According to CCSD(T)//ωB97X-D3(BJ), the gas-phase dissociative electron attachment e⁻ + TeCl(NHtBu) → Te(NHtBu)⁻ + Cl (remark: not checked against measurements) has a thermochemical threshold at 0 K of 1.11 eV.

At the B2GP-PLYP-D3(BJ)//ωB97X-D3(BJ) level, the gas-phase ion-pair formation e⁻ + HfBr(NMe2) → HfBr⁻ + NMe2⁺ (rearranged) + e⁻ (remark: not checked against measurements; the spin-orbit correction may lower a closed shell slightly too much) shows a thermochemical threshold at 0 K of 9.42 eV.

At the CCSD(T)//ωB97X-D3(BJ) level, the gas-phase dissociative ionization e⁻ + TaEtCl3 → TaEtCl2 + Cl⁺ + 2 e⁻ (remark: not checked against measurements; a ground state's spin is unsure) shows a thermochemical threshold at 0 K of 17.53 eV.

According to r2SCAN-D4//ωB97X-D3(BJ), the gas-phase dissociative ionization e⁻ + Fe(CO)3(thf) → Fe(CO)2(thf) + CO⁺ + 2 e⁻ (thf: tetrahydrofuran) (remark: not checked against measurements) has a thermochemical threshold at 0 K of 15.59 eV.

At the PBE0-D3(BJ)//ωB97X-D3(BJ) level, the gas-phase dissociative ionization e⁻ + La(iPr-fmd)3 → La(iPr-fmd)2 + iPr-fmd⁺ (rearranged) + 2 e⁻ (iPr-fmd: N,N'-diisopropylformamidinato) (remark: not checked against measurements) shows a thermochemical threshold at 0 K of 10.54 eV.

At the CCSD(T)//ωB97X-D3(BJ) level, the gas-phase dissociative electron attachment e⁻ + Cr(acac) → Cr + acac⁻ (acac: acetylacetonato) (remark: not checked against measurements) shows a thermochemical threshold at 0 K of 0.89 eV.

At the CCSD(T)//ωB97X-D3(BJ) level, the gas-phase dissociative electron attachment e⁻ + Mo(NtBu)(NH2) → Mo(NH2)⁻ + NtBu (remark: not checked against measurements) shows a thermochemical threshold at 0 K of 4.30 eV.

According to B2GP-PLYP-D3(BJ)//ωB97X-D3(BJ), the gas-phase dissociative electron attachment e⁻ + Y(OH)(OEt)2 → Y(OH)(OEt) + OEt⁻ (remark: not checked against measurements) has a thermochemical threshold at 0 K of 3.13 eV.